amorphous mixed oxide of indium, gallium and zinc in the atomic proportions 3:1:1, In atom (neighbours O at 2.03, 2.03, 2.14, 2.23 and 2.23 Å; nearest metal Ga at 3.05 Å; 2.49 Å from the defect) at an O vacancy (charge +2; the missing O was bonded to 2 In and 2 Zn; nearest metals Zn at 2.2 Å, In at 2.4 Å, In at 2.5 Å, Zn at 2.7 Å and Ga at 3.4 Å)
functional: LAK ΔSCF on r2SCAN geometries
remark: not checked against measurements; a learned potential made the glass; without the cell's charged background, about 0.2 eV higher per unit of positive charge
ΔBE(In 3d) relative to the In mean in the defect-free film: 0.34 eV

reaction Ir(hfac)* + O* → Ir* + CF3C(O)2CHC(CF3)O* on Ir(211), hfac: hexafluoroacetylacetonate
functional: rev-vdW-DF2
remark: this method missed its lab check; the barrier may be too low, as DFT didn't follow the whole path; a much lower path may exist
activation energy relative to the separately adsorbed reactants: 2.00 eV

aqueous-phase ligand substitution step [Co(H2O)6]²⁺ + N2H4 ⇄ [Co(N2H4)(H2O)5]²⁺ + H2O, ligand, in any protonation state: hydrazine
functional: PBE0-D3(BJ)/SMD//B3LYP-D4 with no outer waters
remark: the same calculation in ωB97M-V/SMD missed its lab check; the method's mean absolute error on like measurements is 8.8 log units
log₁₀ K_bind (25 °C): 5.5

aqueous-phase [Cu(C3H4N2)(H2O)2]+, distorted T-shaped, singlet, ligand bound by 1 ring N, protonated at ring N; ligand, in any protonation state: imidazole
functional: B3LYP-D4/C-PCM with no outer waters
maximum harmonic frequency ω_max: 3842 cm^-1

(100) surface of AgCl, reaction Ag* + Cl* + CH4(g) → Ag(CH3)* + HCl(g) at a top Ag atom (originally bonded to 4 Cl), 1.81 nm² supercell
functional: r2SCAN+rVV10
remark: not checked against measurements; includes a rearrangement of the surface; the whole slab distorted, so it may not be the real surface
ligand-uptake reaction energy: 2.01 eV

dissociative electron ionisation of an isolated MgClBr molecule giving neutral MgBr, Cl⁺ and 2 outgoing electrons
functional: r2SCAN-D4//ωB97X-D3(BJ)
remark: not checked against measurements
0 K thermochemical threshold energy: 17.69 eV

substitutional As at the Si site 4.4 Å below the Co/Si-terminated CoSi(100) surface
functional: r2SCAN+rVV10 on rescaled rev-vdW-DF2 geometries
remark: the same calculation in rev-vdW-DF2 missed its lab check on pure metals; the slab may have a lower magnetic state; the clean slab may be magnetic
energy change on replacing one silicon atom with arsenic drawn from gaseous AsH3 less 3/2 H2, the removed atom going to solid silicon: 0.91 eV

single adatom of Cu on Ta(110) with one quarter of its top-layer sites taken by Sb
functional: transition-state theory on PBEsol with r2SCAN+rVV10's prefactor
remark: not checked against measurements; probably depends on the cell's size; the added element's arrangement is assumed
single-path hopping rate in the most favourable direction at 25 °C: 12 s⁻¹
single-path hopping rate in the most favourable direction at 100 °C: 2200 s⁻¹
single-path hopping rate in the most favourable direction at 250 °C: 820000 s⁻¹
single-path hopping rate in the most favourable direction at 400 °C: 2.2e+07 s⁻¹

a regular Al-O bond near the interface of amorphous Al2O3 on amorphous InGaZnO4, 0.8 Å into the amorphous Al2O3 from interface 2, total charge 0, reaction: Al-O + H2 → Al-H + H-O
functional: HISS
remark: one path at one site in one model; not checked against measurements
E_TS − E_IS: 0.69 eV

InGaZnO4 with an amorphous structure, Zn atom (bonded to 5 O; 2.37 Å from the defect) at interstitial H (charge -1; as H on metal; nearest metals Zn at 1.7 Å, In at 1.9 Å, Zn at 2.4 Å, In at 3.1 Å and Ga at 3.5 Å)
functional: DFT-r2SCAN
remark: not checked against measurements; a learned potential made the glass; usually not the lowest form at this charge; without the cell's charged background, about 0.2 eV higher per unit of positive charge; with the core hole its sign may differ
initial-state Zn 1s core-level binding energy shift relative to the Zn average in the defect-free film: 0.02 eV
initial-state Zn 1s core-level shift (CLS) from the same atom's binding energy in the pristine structure: -0.15 eV

monoclinic HfO2(001) on amorphous SiO2, O atom (bonded to 3 Hf at 2.02 to 2.18 Å; 2.5 Å from the defect's centre; 3.2 Å into the monoclinic HfO2 from the interface) at an O vacancy (charge 0; 1.8 Å into the monoclinic HfO2 from the interface) in a stack
functional: r2SCAN ΔSCF on HSE06 geometries
remark: atoms' shifts narrowly missed their lab check; one small model of the interface
O 1s core-level shift relative to the same atom in the defect-free structure: 0.09 eV

unsupported 5-cation-layer ZrO2 (010) slab cleaved from the monoclinic P21/c phase, nothing adsorbed on either face
functional: r2SCAN+rVV10
remark: not checked against measurements; it may have no barrier to the lower form; only metastable; the k-mesh can miss a band edge
E_EA from the bulk CB edge on the high-vacuum-level side of the film: 3.95 eV
EA (bulk band edge, lower-vacuum-level surface): 3.80 eV

Nb5Ga13 (Cmmm), at the r2SCAN equilibrium geometry, lattice constants ordered c < a < b
functional: DFT-r2SCAN
ρ₀λ product along a (constant mean free path approximation): 26.6 ×10⁻¹⁶ Ω m²
(ρ₀λ)_b, constant mean free path: 45.6 ×10⁻¹⁶ Ω m²
product of bulk resistivity and electron mean free path for current along c, with constant mean free path: 21.0 ×10⁻¹⁶ Ω m²
ρ_0λ from the directionally averaged conductivity in the constant-mean-free-path approximation: 28.0 ×10⁻¹⁶ Ω m²

alpha-cristobalite SiO2 (101) surface carrying 4.9 × 10¹⁴ single silanols/cm², band of the skeletal bend at CH bonded to two C and Hf (mixed with the bend of CH bonded to two C and Hf; skeletal bend at HfH bonded to five C, N and O; the higher in wavenumber of 2 such; 2 modes per cell) at the reacting site after the step O-Hf(C5H5)(NMe2)2* → O-HfH(C5H5)(NMe2)* + MeN=CH2 (earlier: HfCp(NMe2)3 binds at O-H and loses NMe2 as HNMe2), 1.6 nm² surface cell
functional: DFT-PBEsol
remark: not checked against measurements; the product may have lower forms; rough, from few k-points
IR intensity per cell summed over both in-plane directions: 2.5 km/mol

hydroxylated monoclinic HfO2(-111) slab carrying 2.3 bridging and 2.3 terminal OH groups per square nanometer, band of the Hf-O stretch of O bonded to Hf and Si (mixed with the skeletal bend at Si bonded to three C and O; one mode per cell) at the reacting site after the step O-H* + SiMe3Cl → O-SiMe3* + HCl, 1.3 nm² surface cell
functional: DFT-PBEsol
remark: not checked against measurements; the product may have lower forms; less sure, as it couples to atoms that were held
surface-normal component of the infrared intensity per cell: 8.3 km/mol

the gas-phase dissociative electron attachment e⁻ + In(tBu)2 → In(tBu)⁻ + tBu
functional: B2GP-PLYP-D3(BJ)//ωB97X-D3(BJ)
remark: not checked against measurements
0 K thermochemical threshold energy: 0.42 eV

threefold-coordinated Si with two C and one N neighbours and an unpaired dangling bond, near the nitrided SiO2/4H-SiC(11-20) interface, 0.6 Å into the 4H-SiC from interface 1, total charge 0, reaction: Si• + NH3 → Si-NH2 + H
functional: r2SCAN+rVV10 + transition-state theory with a kT/h prefactor
remark: one path at one site in one model; the bonds that change differ from those named; not checked against measurements
common logarithm of the forward rate coefficient in s⁻¹, with zero-point correction, at 125 °C: 0.7
common logarithm of the forward rate coefficient in s⁻¹, with zero-point correction, at 400 °C: 5.9
base-10 logarithm of the reverse rate constant (s⁻¹) including zero-point energy at 125 °C: 9.7
base-10 logarithm of the reverse rate constant (s⁻¹) including zero-point energy at 400 °C: 11.2

hydrogen-passivated Si(100)-2×1 surface with a single H on every dimer atom, C atom (in C4F5; bonded to 2 C and F) of reacted hexafluorobutadiene (split into C4F5 (on Si) and F (on Si)), adsorbed at an areal density of 0.85/nm²
functional: r2SCAN on r2SCAN+rVV10 geometries
remark: other products may be lower
ground-state q_Bader(C): 0.78 e
Bader charge on C in the core-hole state, including the charge of the hole: -0.54 e
change in adsorbate Bader electron population from the ground state to the core-hole state (overestimates electron transfer): 0.18

Rh_4 on TiN(111):NH, with NH in all sites of the next N layer, unreacted on the surface
functional: DFT-PBEsol
remark: the same calculation in r2SCAN+rVV10 missed its lab check; rests on an intact structure that is metastable against reacting with the surface; an idealized termination; the flat form isn't level
energy of the heaped or upright form less the flat-lying form: -0.79 eV

polar orthorhombic (Pca21) Hf0.5Zr0.5O2 with S on 6.25% of the anion sites, stress-free, one quasi-random Hf16Zr16O60S4 cell
functional: DFT-r2SCAN
orientationally averaged static dielectric constant, clamped cell: 26.3
static dielectric constant along the long a axis at fixed strain: 22.9
static relative permittivity ε_r along the b axis at constant strain: 26.1
static k value along the polar c axis at fixed strain: 29.9

SiO2 on (001)-oriented Si (structure model 3), Si dangling bond (backed by three Si, a centre of the Pb family) near the interface, 0.9 Å on the silicon side of interface no. 1
functional: HISS
remark: one site in one model; shallow levels aren't counted
q(E_F = E_VBM), Si: 1 e
stable defect charge at the n-type limit of the Si gap (E_F = E_CBM): -1 e

wurtzite AlN alloyed with Mg and Ta at 16.7% and 8.33% of the cation sites, respectively, (0001) film, -1% epitaxial strain, one Al36Mg8Ta4N48 SQS supercell
functional: r2SCAN+rVV10
remark: this method missed its lab check
optical dielectric constant normal to the c-axis: 4.55
ion-clamped dielectric constant parallel to c: 4.81

gaseous Ga(GeH3)Cl2, name: dichloro(germyl)gallium
functional: binary-encounter-Bethe (BEB) theory on Hartree-Fock orbitals with an ωB97M-V threshold
remark: not checked against measurements
total ionization cross section at an incident electron energy of 12 eV: 0.227 Å²
total ionization cross section at an incident electron energy of 15 eV: 1.79 Å²
total ionization cross section at an incident electron energy of 20 eV: 5.18 Å²
total ionization cross section at an incident electron energy of 30 eV: 9.51 Å²
total ionization cross section at an incident electron energy of 50 eV: 12.7 Å²
total ionization cross section at an incident electron energy of 70 eV: 13.1 Å²

amorphous In-Ga-Zn oxide (In:Ga:Zn = 5:1:3), O atom (bonded to 4 In; 3.98 Å from the defect) at an O vacancy holding two H (charge +2; as one H on metal and a hydroxyl; the missing O was bonded to 3 In and 1 Zn; nearest metals In at 2.0 Å, In at 2.5 Å, In at 2.6 Å, Zn at 2.6 Å and In at 3.6 Å)
functional: DFT-r2SCAN
remark: not checked against measurements; a learned potential made the glass; without the cell's charged background, about 0.2 eV higher per unit of positive charge; with the core hole its sign may differ
initial-state O 1s core-level binding energy shift relative to the O average in the defect-free film: 0.21 eV
initial-state O 1s core-level shift (CLS) from the same atom's binding energy in the pristine structure: 0.12 eV